How well do first-principles methods describe KLiMg2Si4O10F2 (C2/m)?

### Density
| source | value | notes |
|---|---|---|
| r²SCAN+rVV10 | 2.91 g/cm³ | calculated |
| measured | 2.82 g/cm³ | taeniolite |